Calculated properties

* pristine RuAl(110), intact adsorbed NiCp2, surface concentration Γ = 1.00 nm⁻²: r2SCAN on r2SCAN+rVV10 geometries (remark: partly dissociated, with a bond stretched by over 18%) work function of the adsorbate-covered surface 3.68 eV
* bare cubic TaN(100), distorted, intact adsorbed SiMe3(NMe2), coverage 0.65 per nm²: r2SCAN on r2SCAN+rVV10 geometries (remark: the thin slab distorts; the surface is metastable, as it has a lower form; at best metastable, as a reacted form is lower) work function of the adsorbate-covered surface 2.43 eV
* bare Cu(111), reacted SbCl3 (split into Sb (on Cu) and 3 × Cl (on Cu)), coverage 1.14 per nm²: r2SCAN on r2SCAN+rVV10 geometries (remark: other products may be lower) work function of the adsorbate-covered surface 5.11 eV
* (111) face of TiN with a full O adlayer, one-third H-capped, occupying the positions of the missing next N layer, adsorbed atomic N, surface concentration Γ = 1.08 nm⁻²: r2SCAN on r2SCAN+rVV10 geometries (remark: an idealized termination; a bond of the surface opens) work function of the adsorbate-covered surface 3.81 eV
* bare W(110), reacted TaCl5 (split into Cl4Ta (on W) and Cl (on W)), coverage 0.88 per nm²: r2SCAN on r2SCAN+rVV10 geometries (remark: other products may be lower) work function of the adsorbate-covered surface 4.77 eV
* bare, unpassivated NiSi(010) (space group No. 62, Pnma setting, b shortest), reacted TaCl5 (split into Cl3Ta (on Ni and Si) and 2 × Cl (on Si)), surface concentration Γ = 0.89 nm⁻²: r2SCAN on r2SCAN+rVV10 geometries (remark: the thin slab distorts; the surface is metastable, as it has a lower form; other products may be lower) work function of the adsorbate-covered surface 4.87 eV
* adsorbate-free Mo(110), adsorbed product of the step SiHMe3 → SiMe3* + H*, surface concentration Γ = 0.89 nm⁻²: r2SCAN on r2SCAN+rVV10 geometries (remark: the product may have lower forms) work function of the adsorbate-covered surface 3.98 eV
* adsorbate-free Ru(0001), intact adsorbed NMe3, surface concentration Γ = 0.99 nm⁻²: r2SCAN on r2SCAN+rVV10 geometries work function of the adsorbate-covered surface 3.86 eV